Calculated properties

amorphous HfO2 with 6.7 OH/nm², reaction Ru(acac)3 → Ru(acac)2* + acac* (Ru(acac)3 = tris(acetylacetonato)ruthenium), 10 Pa gas pressure, 2.39 nm² cell
functional: transition-state theory on HSE06-D3(BJ)//r2SCAN+rVV10
remark: r2SCAN+rVV10 missed its lab check on sticking probabilities; a higher saddle may lie on the way; a lower path may exist; one patch of a glass that a learned potential made; the saddle covers only part of the step; with estimated vibrations
log10 of the surface reaction rate constant relative to the adsorbed state, k in s⁻¹, T = 250 °C: -6.0

bare (0001) face of ruthenium, reaction Ru(tmm)(CO)3 → Ru(tmm)(CO)2* + CO* (Ru(tmm)(CO)3 = tricarbonyl(trimethylenemethane)ruthenium) at a full inhibitor layer of p-toluidine (bound by toluidine → C7H8N* + ½ H2; 1.9 per nm²), 10 Pa gas pressure, 1.57 nm² cell
functional: transition-state theory on rev-vdW-DF2//r2SCAN+rVV10
remark: not checked against measurements; from a constrained structure, not a true saddle; the inhibitors move aside, over an unknown barrier; the top may be a constrained point on the way into the layer; with estimated vibrations
log10 of the surface reaction rate constant relative to the adsorbed state, k in s⁻¹, T = 250 °C: 0.2

amorphous SiO2 with 4.1 OH/nm², reaction O-[C10H23Si]* + Hf(NMe2)4 → O-Hf(NMe2)3* + [C10H23Si]NMe2 (Hf(NMe2)4 = tetrakis(dimethylamido)hafnium) at a full inhibitor layer of (dimethylamino)dimethyl(octyl)silane (bound by SiMe2(nOct)(NMe2) + H* → SiC10H23* + C2H7N; 2.8 per nm²), less one molecule per cell,, 10 Pa gas pressure, 1.45 nm² cell
functional: transition-state theory on HSE06-D3(BJ)//r2SCAN+rVV10
remark: not checked against measurements; a higher saddle may lie on the way; an unconfirmed saddle; one patch of a glass that a learned potential made; the reference layer relaxed to a lower form; the slab has a lower form; with estimated vibrations
log10 of the surface reaction rate constant relative to the adsorbed state, k in s⁻¹, T = 250 °C: -16.1